An ordered monolayer of the carboxylic acid C13H26O2 (R-COOH → RCOO* + ½ H2, R = dodecyl) on bare RuAl(110) surface (molecules packed at 3.19 per nm², 2 to a cell) was studied in optB88-vdW on rev-vdW-DF2 geometries (remark: not checked against measurements; r2SCAN+rVV10's magnetism here may be an artefact), where its per-molecule reaction energy ΔE<sub>r</sub> (from the uncoated surface and gaseous reactant, ΔE<sub>r</sub> < 0 favorable) equals -2.67 eV. Within r²SCAN+rVV10, a vacuum-separated HfO<sub>2</sub> (011) slab containing 8 cation planes and constructed from the nonpolar orthorhombic structure (space group Pbcn) (indexed with a = 4.9 Å, b = 5.7 Å, c = 5.2 Å, coverage of 3 H<sub>2</sub>O per 38 Å² on each surface) (remark: not checked against measurements; sensitive to the arrangement of H) is found to have a magnitude of the vacuum-level step across the film of 0.01 eV and an ionization energy shift with respect to the bare film (referenced to the bulk band edge, average of both faces) of -1.31 eV. the gas-phase dissociative electron attachment e⁻ + LaCl2(NiPr2) → LaCl2⁻ + NiPr2 was studied in PBE0-D3(BJ)//ωB97X-D3(BJ) (remark: not checked against measurements), where its thermochemical threshold at 0 K equals 2.54 eV. adsorbed CoH(PF<sub>3</sub>)<sub>4</sub> on CoSi(100) (mixed Co/Si termination, 14.1 Si/nm² preadsorbed) (lateral cell area: 1.56 nm²) was studied in RPBE//rev-vdW-DF2 (remark: the same calculation in rev-vdW-DF2 missed its lab check on clean surfaces), where its adsorption energy E<sub>ads</sub> (negative = bound) equals 0.28 eV and its change in adsorption energy relative to the clean surface (positive = weaker binding) equals -0.30 eV. Within PBEsol on HSE06 geometries, Re on Ga's site in beta-Ga2O3 (space group C2/m) (charge +1, spin 3/2, on the Ga site with 6 O at a mean 2.00 Å, about Cs symmetry, nucleus: Ga with 6 O at 1.91 to 2.14 Å, 3.15 Å from the atom with the most spin, mean of 2 alike) is found to have a C<sub>Q</sub>(⁶⁹Ga) of 11.4 MHz and a net spin within the atom's Voronoi cell of 0.011 electrons. subsurface interstitial F under the Si/Ti-terminated C54-TiSi2(131) surface (axes a < b < c, the most weakly bound atom of an adsorbed layer of 5.4 F atoms/nm² (4 per cell), with the others left on the surface, most stable site 2.15 to 4.3 Å deep) was studied in rev-vdW-DF2 (remark: metastable, as a structure with a displaced host atom lies lower), where its lowest of the three F normal-mode frequencies in a rigid host equals 225 cm^-1, its second lowest of the three F normal-mode frequencies in a rigid host equals 302 cm^-1 and its highest of the three F normal-mode frequencies in a rigid host equals 418 cm^-1. IrF6 adsorbed on Si-terminated IrSi(011) (axes b < a < c) precovered with 7.6 CH3 per nm² (lateral cell area: 1.57 nm²) was studied in RPBE//rev-vdW-DF2 (remark: the same calculation in rev-vdW-DF2 missed its lab check on clean surfaces; the layer rearranges into a higher form than its reference, and a lower one may exist; it may split as it lands), where its change in adsorption energy relative to the clean surface (positive = weaker binding) equals 2.56 eV. Within LDA, ZrO<sub>2</sub>:(Y,V) in the polar Pca2₁ phase, on 6.25% and 6.25% of cation sites respectively (unstressed, one Zr<sub>28</sub>Y<sub>2</sub>V<sub>2</sub>O<sub>64</sub> SQS, uniform polarization inversion, SA-type oxygen displacement across the cation planes, Pbcm structure on the path) (remark: not checked against measurements) is found to have an activation barrier for ferroelectric switching of 102.2 meV per formula unit, a relative energy of the reversed state (initial state = 0, dopants not redistributed) of 5.8 meV per formula unit and a spontaneous polarization P<sub>s</sub> (half the switched charge along c) of 72.8 μC/cm2.